Computed values

rhombohedral LaAlO3 in R-3c, Mn on Al's site, net spin 3 μB at charge +1 and 4 μB at charge 0 by DD-r2SCAN => transition level ε(0/+) measured from the VBM 2.88 eV, transition level ε(0/+) measured down from the CBM 3.37 eV
AlN (P63mc) with Se on 2.78% of the N sites (1.3×10²¹ cm⁻³), periodic array of neutral dopants, at the undoped r2SCAN lattice, a competing form, site symmetry 3m by r²SCAN (remark: not checked against measurements) => energy relative to the preferred form with site symmetry m 0.52 eV, mean nearest-neighbour distance of selenium 2.299 angstrom, length of the shortest bond to selenium 2.290 angstrom, maximum nearest-neighbor (NN) distance d_max of Se 2.327 angstrom, off-centre displacement of selenium 0.03 angstrom, magnetic moment per impurity atom 0.94 μ_B
monoclinic ZrO2 in No. 14, F_O-Sc_Zr, charge +1, spin 1/2, on the O site with 3 Zr at a mean 2.09 Å, about C1 symmetry, nucleus: Zr with 7 O at 2.05 to 2.24 Å, 2.19 Å from the atom with the most spin by r2SCAN on HSE06 geometries => ⁹¹Zr nuclear quadrupole coupling constant (NQCC) -23.3 MHz, Voronoi spin population of the atom -0.016 electrons
interstitial H in the subsurface of Si-terminated PtSi(011), axes b < a < c, the most weakly bound atom of an adsorbed layer of 10.1 H atoms/nm² (8 per cell), with the others left on the surface, most stable site 2.37 to 4.73 Å deep by RPBE on rescaled rev-vdW-DF2 geometries (remark: the same calculation in rev-vdW-DF2 missed its lab check on pure metals; reference state: metastable, as a structure with two adatoms bonded lies lower) => ΔE relative to on-surface H 1.18 eV
Ta(110) (clean surface), ordered monolayer of the thiol C6H5F9S (R-SH → RS* + ½ H2, R = 1H,1H,2H,2H-perfluorohexyl), 2.61 molecules per nm², 1 per cell by optB88-vdW on rev-vdW-DF2 geometries (remark: not checked against measurements; noisy by about 0.05 eV) => substrate work function before coating 4.99 eV
an intermediate of the gas-phase ligand exchange Hf(CH3O)4 + AlCl3 → Hf(CH3O)3Cl + Al(CH3O)Cl2, singlet, with both the old and the new bonds by ωB97X-D3(BJ) => entropy minus the summed entropies of the isolated reactants, all at 1 bar and 298 K -178.5 J/(mol K), overall charge on the first reactant's atoms by Hirshfeld (stockholder) partitioning 0.16 e
AlN, Ca_Al-Zn_Al, charge -1, spin 1/2, about Cs symmetry, nucleus: N with 2 Al at 1.85 to 1.86 Å, 1 Zn at 2.03 Å and 1 Ca at 2.19 Å, with the most spin by DD-PBE0 on HSE06 geometries => ¹⁴N isotropic hyperfine coupling constant 23.0 MHz, nitrogen-14 anisotropic hyperfine parameter (A∥ − a)/2 35.2 MHz, ¹⁴N nuclear quadrupole coupling constant 5.16 MHz, Voronoi spin population of the atom 0.742 electrons
cubic WN in No. 221, one He atom captured by the W monovacancy, He next to 4 N by RPBE on rescaled r2SCAN geometries (remark: not checked against measurements) => Eb of interstitial He to the vacancy (no ZPE, Eb > 0 for attraction) 0.31 eV, vacancy trap binding energy for the helium interstitial (attraction positive, r2SCAN ZPVE included) 0.33 eV
cubic RuTi in No. 221, Zn in solid solution, rich limits set by the pure elements or spontaneous vacancies, ignoring other compounds by optB86b-vdW on r2SCAN geometries (remark: the same calculation in r2SCAN missed its lab check; this route is in doubt) => equilibrium activation energy for diffusion by the Ru vacancy mechanism, relative to its most stable site (Ru-rich limit) 8.69 eV, Ti-rich equilibrium activation enthalpy of diffusion via V_Ru, with its most stable site as the zero of energy 5.07 eV
aqueous reaction Hf(OH)3-OSi(OH)3 + HCl (Hf–O cleavage, Hf silicate cluster model), 3 further explicit waters, etchant at 1 mol/L, its parts already together, a path on which the metal first binds the new group by ωB97M-V/SMD//B3LYP-D4 (remark: this method missed its lab check; includes the metal's uptake of water; the metal may hold too few waters; forms with a further bridge, which can be much lower, were left out) => ΔE_elec of TS1 (Hf-Cl formation) vs. separated reactants -139.3 kJ mol⁻¹, electronic energy ΔE of the third TS (rupture of the Hf–O bond) measured from the isolated reactants -108.5 kJ mol⁻¹
dissociation of adsorbed CH3CHC into adsorbed CH2CHC and H on Mo/Si-terminated tetragonal MoSi2(110) by harmonic transition-state theory on optB88-vdW//rev-vdW-DF2 (remark: the same calculation in rev-vdW-DF2 missed its lab check on barriers) => base-10 logarithm of the forward reaction rate constant in s⁻¹ at 200 °C 4.8, base-10 logarithm of the forward reaction rate constant in s⁻¹ at 300 °C 6.1, base-10 logarithm of the forward reaction rate constant in s⁻¹ at 400 °C 7.0, 300 °C reverse rate constant per site at unit coverages, log10(k/s⁻¹) 6.5
AlN (wurtzite), Y content 33.3% of cation sites, (0001) film at 0% biaxial strain, one quasi-random Al32Y16N48 cell, uniform polarization reversal through the layered hexagonal structure by LDA (remark: the same calculation in r2SCAN+rVV10 missed its lab check; real films switch at far lower fields) => intrinsic coercive field from the maximum slope of the switching path, forward 27.9 MV/cm, backward intrinsic coercive field (maximum-slope estimate from the switching path) 28.2 MV/cm
protonolysis reaction TaBr4F(g) + HF(g) → TaBr3F2(g) + HBr(g) by transition-state theory with Eckart tunneling on ωB97M-V//ωB97X-D3(BJ) (remark: this method missed its lab check on rates) => log10(k∞/k_coll) at 100 °C -3.3, log10(k∞/k_coll) at 200 °C -3.4, log10(k∞/k_coll) at 300 °C -3.4, log10(k∞/k_coll) at 400 °C -3.4
α-quartz SiO2, Ge_Si-Li_i, charge -1 by r²SCAN => average partial charge from Bader analysis of 2 oxygen atoms 1.4 Å away from the defect center -1.52 e, atoms-in-molecules (AIM) charge of one oxygen atom 2.1 Å from the defect's center -1.48 e, atoms-in-molecules (AIM) charge of one oxygen atom 2.4 Å from the defect's center -1.58 e, average partial charge from Bader analysis of 2 silicon atoms 2.9 Å away from the defect center 3.25 e, atoms-in-molecules (AIM) charge of one oxygen atom 3.3 Å from the defect's center -1.64 e, atoms-in-molecules (AIM) charge of one silicon atom 3.4 Å from the defect's center 3.24 e
gas-phase ligand-exchange reaction MoO(CH3)Cl3 + Al(CH3)3 → MoO(CH3)2Cl2 + Al(CH3)2Cl by r2SCAN-D4//ωB97X-D3(BJ) (remark: not checked against measurements) => enthalpy barrier at 298 K with respect to the free reactants on the singlet potential energy surface -23.8 kJ mol⁻¹
V_N–S pair near the Al2O3/GaN(0001) heterointerface, 1.5 Å into the GaN from interface 1, the Ga face, (0001), of GaN against Al2O3 by r²SCAN (remark: one site in one model; shallow levels aren't counted) => q (E_VBM ≤ EF ≤ E_CBM, GaN) 1 e
bare WC(0001), ending in W, ordered monolayer of the thiol C10H5F17S (R-SH → RS* + ½ H2, R = 1H,1H,2H,2H-perfluorodecyl), 3.42 molecules per nm², 1 per cell by rev-vdW-DF2 (remark: this kind of calculation missed its lab check; such tilts were far too large) => chain tilt angle from the surface normal 31 deg
the aqueous cleavage of the Si-C bond of SiF3-CH2F (a cluster model of a low-k film, as made or after a plasma) by HF2⁻, 3 further explicit waters, etchant at 1 mol/L, associative path by r2SCAN-D4/SMD//B3LYP-D4 (remark: this method missed its lab check) => Gibbs free energy barrier at 25 °C (largest rise from the reactants or any preceding minimum) 84.9 kJ mol⁻¹, lg(k/s⁻¹) per bond from Eyring theory at 25 °C and c(etchant) = 1 mol/L -2.1
S/NiSi(010) (coverage 10.6 atoms nm⁻², clean starting surface, Pnma cell with b shortest), 1.13 nm² cell by rev-vdW-DF2//r2SCAN+rVV10 (remark: a rebuilt layer, which a real surface needn't reach; the starting surface has a lower form) => electron work function 5.51 eV, work function change relative to the unmodified surface 0.64 eV
amorphous HfO2 with a surface fluorine density of 6.7 nm⁻², surface O atom (bonded to Hf, and to Mo of the adsorbate; 2.5 Å below the adsorbate-free surface's top heavy atom) beside intact adsorbed MoF6, coverage 0.84 per nm² by r2SCAN on r2SCAN+rVV10 geometries (remark: one small patch, and a learned potential made the glass; the surface is metastable, as it has a lower form; a bond of the surface opens) => ground-state Bader charge of O -0.97 e
cleavage by HF with H3PO4 of the Si–O bond of Si(NH2)2(OH)–OSiH3, a silicon oxynitride cluster, in aqueous medium, 3 further explicit waters, etchant at 1 mol/L, its parts already together, associative path by LC-ωPBE-D3(BJ)/SMD//B3LYP-D4 (remark: this method missed its lab check; probably overstates the barrier, as another protonated group would leave first) => Gibbs energy of activation at 25 °C taken as the largest increase from the reactants or any preceding minimum on or off the reaction path 70.6 kJ mol⁻¹, common logarithm of the transition-state theory (TST) rate per bond per second with 1 molar pre-associated etchant at 25 °C 0.4
(100) silicon substrate, originally bare with buckled dimers in a p(2×2) pattern, that has taken up 10.2 × 10¹⁴ Cl atoms cm⁻², recoil ejection of Cl from the surface, kick along the outward normal to the Cl atom, which has 1 Cl-Si bond to the surface and is outermost, 1.18 nm² cell at 0 K by r2SCAN+rVV10 on r2SCAN geometries (remark: the same calculation in r2SCAN missed its lab check on differences between elements' cohesive energies) => ΔE for removal of neutral Cl to infinity (all atoms frozen) 4.43 eV
O-deficient monoclinic HfO2 (P21/c) with 3.12% of O sites vacant and uncompensated, clamped to the polar phase's (001) plane at -2% biaxial strain, in its own lowest orientation, Hf32O62 cell by r2SCAN+rVV10 (remark: not checked against measurements) => energy above the polar Pca2_1 film -28.8 meV per formula unit
non-crystalline In-Zn oxide of metal composition In:Zn = 1:5, Zn atom (bonded to 4 O; 3.20 Å from the defect) at an O vacancy (charge 0; the missing O was bonded to 4 Zn; nearest metals Zn at 1.7 Å, Zn at 1.7 Å, Zn at 1.8 Å, Zn at 2.4 Å and Zn at 3.2 Å) by HSE06 on r2SCAN geometries (remark: such values missed their lab check; a learned potential made the glass) => ⁶⁷Zn quadrupole coupling C_Q (eQV_zz/h) 17.2 MHz
amorphous In-Zn oxide (In:Zn = 2:1), O atom (bonded to 3 In; 3.27 Å from the defect) at interstitial H (charge -1; as a hydroxyl; nearest metals Zn at 2.4 Å, In at 2.5 Å, Zn at 2.6 Å, In at 2.8 Å and In at 3.1 Å) by HSE06 on r2SCAN geometries (remark: such values missed their lab check; a learned potential made the glass; metals trap two of the electrons, and in HSE06 such forms are almost never as stable as charge +1; includes a lasting rearrangement of the glass) => nuclear quadrupole coupling constant C_Q of ¹⁷O 4.55 MHz
amorphous ZnSnO3, reaction Zn-O + H2O → Zn-OH + H-O of one molecule with one Zn-O bond, at one 2.01 Å bond picked for a low transition state, with the attacked Zn bonded to 4 O, and the leaving O to 2 Sn and 1 Zn at angles of 98° and 132° to the bond by rev-vdW-DF2 on r2SCAN+rVV10 geometries (remark: barely checked against measurements; a learned potential made the glass; other bonds change too; probably about 0.2 eV too low, to judge by coupled cluster on molecules; the search is unsure in glasses with a metal; includes a lasting rearrangement of the glass) => transition-state energy relative to the gas-phase molecule and pristine glass 0.35 eV
Si-H oxidation in SiH2(SiH3)-H by H2O2 with HF in water (Si cluster model), 3 further explicit waters, etchant at 1 mol/L, its parts already together, an alternative to the lowest path found, one-step oxidation by ωB97M-V/SMD//B3LYP-D4 (remark: this method missed its lab check) => Gibbs free energy barrier at 25 °C (largest rise from the reactants or any preceding minimum) 141.9 kJ mol⁻¹
uncovered (110) surface of TiO2 with the rutile structure, ordered monolayer of the carboxylic acid C12H24O3 (R-COOH → RCOO* + H*, R = 11-hydroxyundecyl, H* on a surface anion), 2.61 molecules per nm², 1 per cell by r2SCAN+rVV10 on rev-vdW-DF2 geometries (remark: this kind of calculation missed its lab check; sensitive to the slab's thickness; such changes were mostly too negative) => ΔWF upon coating (vacuum-level offset, band bending not included) -1.26 eV
Ga vacancy with added 3 H near the interface of Si3N4 on the polar faces of Al0.25Ga0.75N, 3.2 Å into the Al0.25Ga0.75N from interface 1, the metal face, (0001), of Al0.25Ga0.75N against Si3N4 by TASK (remark: one site in one model; the same calculation in HSE06 missed its lab check) => ε(+1/0) − E_VBM, Al0.25Ga0.75N 0.15 eV
monolayer NbOClBr in the NbOI2 structure, Cl on the upper side and Br on the lower side, in a form that is antipolar, with alternate rows of cells reversed, on the polar form's lattice by r2SCAN+rVV10 (remark: not checked against measurements) => E_rel (reference: polar structure) 0.5 meV per 8-atom cell
Rh atom dissolved interstitially in amorphous Hf2Si2O5N2, charge -1, mean over cells' lowest sites by r²SCAN (remark: this method missed its lab check; a learned potential made the glass) => first-neighbour distance of the Rh atom 2.04 angstrom
Cu(111)/double-layer graphene coincidence interface containing Hf, substituting on the most compressed Cu site, one solute atom per 0.66 nm², matched at 12:13 surface cells, rotated by 16.1°, graphene strained by -1.5% and -1.5% by r2SCAN+rVV10 (remark: not checked against measurements; an idealized interface, with no sites tried inside the graphene) => energy change on moving the solute from a substitutional site in bulk Cu to the segregation site -0.06 eV